DFT results

formula & space group & method & result \\
\hline
rhombohedral Al$_{3}$In$_{4}$Sb$_{2}$As$_{5}$ & R3m, rhombohedral & PET-MAD-S 1.6 (machine-learned potential) & Voigt–Reuss–Hill shear modulus 26.84 GPa; polycrystalline Young's modulus (Hill) 69.46 GPa; second-order elastic constant C$_{11}$ 95.27 GPa; second-order elastic constant C$_{12}$ 38.36 GPa; second-order elastic constant C$_{13}$ 32.59 GPa; second-order elastic constant C$_{33}$ 108.5 GPa \\
monoclinic MnAuS$_{2}$ & P2/c, monoclinic & PET-OMat-S (machine-learned potential) & Voigt–Reuss–Hill shear modulus 31.96 GPa; polycrystalline Young's modulus (Hill) 84.43 GPa; Poisson's ratio (Voigt–Reuss–Hill average) 0.321; polycrystalline longitudinal sound velocity 4.028 km/s; v$_{t}$ (polycrystal) 2.069 km/s; elastic-constant Debye temperature T$_{D}$ 265.4 K \\